{"compound": "NbBr2Cl3", "space_group": "P63/mmc", "method": "HSE06", "computed min. direct gap [eV]": 3.14}
{"compound": "Cu3Nb4O13", "space_group": "P-1", "method": "r²SCAN", "remark": "the magnetic order is undecided", "net magnetization [Bohr magnetons per atom]": 0.0}
{"compound": "SrSm2BeO5", "space_group": "C2221", "method": "HSE06", "cell volume per atom [Å³/atom]": 12}
{"compound": "RbIO3", "space_group": "R3m", "method": "r2SCAN+rVV10", "shear modulus [GPa]": 20, "elastic modulus [GPa]": 49}
{"compound": "Be(BF4)2", "space_group": "P4/ncc", "method": "HSE06", "computed bandgap [eV]": 10.8}
{"compound": "LiFe2SbO6", "space_group": "Fdd2", "method": "r2SCAN+U", "cell volume per atom [Å³/atom]": 11}
{"compound": "Sc2Cr4Al3C3", "space_group": "C2/m", "system": "no spin", "method": "r²SCAN", "bulk modulus [GPa]": 162}
{"compound": "LiReSn4", "space_group": "I4/mcm", "method": "r²SCAN", "E_form [eV/atom]": 0.0}
{"compound": "Cs2RuO2Cl4", "space_group": "I4/mmm", "method": "PBE", "computed bandgap [eV]": 1.5}
{"compound": "U2O3(PO4)2", "space_group": "I4/mmm", "method": "r²SCAN", "mass per unit volume [g/cc]": 4.27, "energy relative to competing phases [meV atom⁻¹]": -69, "cohesive energy [eV/atom]": 6.10}
{"compound": "K2PbCl6", "space_group": "P21/c", "method": "HSEsol", "computed min. direct gap [eV]": 3.08, "computed electronic band gap E_g with SOC included [eV]": 3.04, "mass per unit volume [g/cc]": 3.13, "energy relative to competing phases [meV atom⁻¹]": -30}
{"compound": "Ti3GaB2", "space_group": "Pmmm", "method": "PBE", "net magnetization [Bohr magnetons per atom]": 0.0}
{"compound": "Ra2PbWO6", "space_group": "C2/m", "method": "r²SCAN", "computed bandgap [eV]": 2.4}
{"compound": "Sc3RuC4", "space_group": "Immm", "method": "r²SCAN", "mass per unit volume [g/cc]": 5.11, "energy relative to competing phases [meV atom⁻¹]": -90, "D(E_F) [per eV per atom]": 0.32}
{"compound": "ScZrTaB6", "space_group": "Amm2", "method": "r²SCAN", "mass per unit volume [g/cc]": 7.27, "cohesive energy [eV/atom]": 7.05, "D(E_F) [per eV per atom]": 0.119}
{"compound": "MgMn(BO3)2", "space_group": "R-3", "method": "r2SCAN+U", "bulk modulus [GPa]": 162}